Relaxed structures from a DFT study of the gas-phase abstraction Sb(N(CH3)2)3 + O → Sb(CH3NCH2)(N(CH3)2)2 + OH

They can include metastable forms and fragments. Learned potentials proposed many of the starting structures.

The products' complex (6 C, 18 H, 3 N, 1 O and 1 Sb atoms, triplet), relaxed in ωB97X-D3(BJ):
29
pbc="F F F"
Sb -0.405 0.633 0.804
C 0.66 -1.215 -1.373
H 1.627 -1.724 -1.558
H 0.676 -0.242 -1.886
H -0.128 -1.829 -1.856
N 0.433 -1.032 0.042
C 0.209 -2.261 0.772
H 0.044 -2.05 1.842
H 1.087 -2.93 0.699
H -0.678 -2.82 0.41
C 3.083 0.924 0.353
H 2.857 0.368 1.275
H 3.867 1.68 0.55
H 3.496 0.208 -0.385
N 1.891 1.523 -0.171
C 2.102 2.379 -1.303
H 2.734 3.243 -1.019
H 2.642 1.838 -2.105
H 1.135 2.731 -1.686
C -2.874 -0.786 -0.171
H -2.202 -1.25 -0.898
H -3.904 -1.151 -0.097
H -1.735 1.203 -1.156
N -2.297 -0.207 0.937
C -3.187 0.226 1.997
H -2.607 0.694 2.809
H -3.935 0.962 1.644
H -3.736 -0.631 2.428
O -0.856 1.516 -0.897

The reactants' complex (6 C, 18 H, 3 N, 1 O and 1 Sb atoms, triplet), relaxed in ωB97X-D3(BJ):
29
pbc="F F F"
Sb -0.19 0.948 0.821
C 0.364 -1.295 -1.145
H 1.367 -1.372 -1.619
H -0.231 -0.553 -1.701
H -0.12 -2.287 -1.256
N 0.444 -0.892 0.235
C 1.217 -1.751 1.089
H 1.237 -1.354 2.118
H 2.271 -1.858 0.75
H 0.794 -2.775 1.138
C 1.78 1.783 -1.694
H 0.723 1.952 -1.951
H 2.199 0.956 -2.297
H 2.38 2.689 -1.913
N 1.86 1.493 -0.291
C 3.125 1.007 0.177
H 3.401 0.072 -0.348
H 3.924 1.744 -0.027
H 3.083 0.808 1.258
C -3.464 0.953 1.355
H -3.142 1.725 2.071
H -3.648 1.441 0.381
H -4.409 0.496 1.703
N -2.436 -0.041 1.2
C -2.798 -1.136 0.342
H -2.093 -1.968 0.48
H -3.836 -1.474 0.517
H -2.717 -0.79 -0.705
O -1.085 1.479 -0.686
